DFT results

Within rev-vdW-DF2//r²SCAN+rVV10, the reaction Ni(tfac)* + Cl* + Htfac(g) → Ni(tfac)2* + HCl(g) (tfac = trifluoroacetylacetonate) at a top Ni atom (originally bonded to 5 Cl) on (101̄4) NiCl₂ surface (1.44 nm² surface cell) (remark: not checked against measurements) is found to have a reaction energy of ligand uptake of 0.33 eV. CO(ads) on CH₃C-precovered Ir(111) with a CH₃C areal density of 4.8 × 10^14 cm⁻² (surface cell area 1.03 nm²) was studied in RPBE//rev-vdW-DF2 (remark: the same calculation in rev-vdW-DF2 missed its lab check on clean surfaces), where its adsorption energy, with more negative values meaning stronger binding equals -1.53 eV and its adsorption energy difference from the bare surface (positive if weaker) equals 0.27 eV. Within HISS, a Si dangling bond (backed by two O and one Ge) with added Cl near the interface of SiO2 on Ge(001) (1.1 Å from interface 2 on the amorphous SiO₂ side) (remark: one site in one model; the site was built around H, so may be tight; a lower structure may be missing; not checked against measurements) is found to have a ΔE_pass (molecular Cl₂ reference, E_F at Ge midgap, negative if exothermic) of -2.33 eV and an energy of the passivation reaction consuming HCl and liberating 1/2 H₂, for a Fermi level in the middle of the Ge gap (negative values exothermic) of -1.31 eV. Within ωB97M-V//ωB97X-D3(BJ), the gas-phase dissociation AlMe2(NHtBu)⁻ → AlMe(NHtBu) + CH3⁻ (remark: not checked against measurements; the ion is at best metastable) is found to have an energy of dissociation at 0 K of 3.28 eV.